First-principles data

At the MACE-MPA-0 (machine-learned potential) level, TiNbPd14 in Cmmm shows a S-wave velocity of the polycrystalline material of 2.490 km s⁻¹ and a Debye temperature from elastic constants of 333.8 K.

At the DFT-HSE06 level, the InAl4P3Sb2(11-20) surface in R3m (film 8.2 angstroms in thickness) shows a theoretical electronic band gap of 1.54 eV.

At the optPBE-vdW level, the neutral zirconium self-interstitial in Al4HfZr2C6 in R-3m (52-site supercell, all Δμ = 0 relative to the elemental phases) (remark: doubtful: it includes the strain energy of another functional's geometry) shows a defect formation energy of 1.90 eV.

According to DFT (LDA), a neutral vacant oxygen site (3-fold site) in BaCu2O3 in Cmmm (36-site supercell, all Δμ = 0 relative to the elemental phases) (remark: doubtful: it includes the strain energy of another functional's geometry) has a defect formation energy of 2.40 eV.

At the DFT-PBEsol level, a neutral vacant phosphorus site (site 1 of 3) in Ga7P3AsSb3 in P1 (42-site supercell, all Δμ = 0 relative to the elemental phases) (remark: doubtful: it relaxed to a cell whose proportions differ from the given one's by over 8%) shows a defect formation energy of 2.94 eV.

According to rVV10, Hf2NbSnS8 in P2/m has a V/N of 22.4 Å³/atom.

At the DFT-r2SCAN level, an antimony substitutional on copper in chalcopyrite CuBS2 (1-in-8 replacement) shows an a of 5.116 Å, a c of 8.980 Å and a relative change in volume per atom of 4.409 %.

According to DFT-PBEsol, Y3MnAl3SiGe in P-6 has a mixing energy relative to Y3MnAl3Ge2 and Y3MnAl3Si2 in the P-62m structure of 0.273 meV/atom.

According to HISS+SOC, the RbTlO(010) surface in C2/m (film 11.0 angstroms in thickness) has an electron affinity of 1.52 eV.

At the DFT-PBEsol level, a neutral strontium-on-gold antisite defect in Sr2Au in I4/mcm (24-atom host supercell) shows a near-Fermi-level density of states (DOS, window half-width ≈ 0.4 eV) of 0.837 states/eV per atom.

At the PET-OMat-S (machine-learned potential) level, a neutral carbon interstitial defect in tungsten diphosphide in C2/m (36-atom host supercell, W-rich regime) shows a defect formation energy of 3.24 eV.

According to DFT-r2SCAN, Rb2LiSb in Cmcm has a median photon energy of the optical transitions of 3.132 eV.

At the r²SCANh level, a tellurium substitutional on bismuth (5-fold site) in BiAt in C2/m (1-in-12 replacement) shows a total magnetic moment per cell of 1 μ_B and a maximum site-projected spin moment of 0.381 μ_B.

At the rev-vdW-DF2 level, YFBr2 in P6_3/mmc shows a V/N of 23.7 Å³/atom.

According to optB88-vdW, the (100) surface of PtSnTe in Pca21 (9.7 Å film) has a near-Fermi-level density of states (DOS, window half-width ≈ 0.2 eV) of 0.368 states/eV per atom.

At the rVV10 level, an antimony substitutional on selenium (site 2 of 3) in TaW3S2Se6 in P-6m2 (4.17% Sb doping) shows a near-Fermi-level density of states (DOS, window half-width ≈ 0.4 eV) of 0.318 states/eV per atom.

According to SevenNet-0 (machine-learned potential), Al2YBiO6 in Cm has a V/N of 12.0 Å³/atom.

At the DFT-HSE06 level, a neutral Pt vacancy (next to 1 Hf and 11 Pt) in HfPt8 in I4/mmm (27-atom cell, Pt-rich) (remark: doubtful: it includes the strain energy of another functional's geometry) shows a defect formation energy of 1.59 eV.

According to DFT-r2SCAN, TiAuAl2 in P4/mmm has an a of 4.050 Å and a c of 3.831 Å.

At the TM level, the titanium orthosilicate(100) surface in P-42_1m (film 10.9 angstroms in thickness) shows an electron affinity of 5.60 eV.

At the DFT-r2SCAN level, a neutral ruthenium-on-tungsten antisite defect (site 1 of 3) in ordered W0.75Mo0.25Ru3 in Pmm2 (32-atom host supercell) shows an average outward breathing displacement of the defect's nearest neighbours of -0.017 Å and a maximum change in position of a host atom of 0.023 Å.

According to DFT-HSE06, the CaLaPd2As2(11-20) surface in P-3m1 (film 6.4 angstroms in thickness) has a WF of 4.23 eV.

According to DFT-r2SCAN, Fe5Pb in P2/m has a total magnetic moment per atom of 2.14 μB per atom.

According to optB86b-vdW, Hf2MoPt in Fm-3m has a near-Fermi-level density of states (DOS, window half-width ≈ 0.4 eV) of 0.421 states/eV per atom.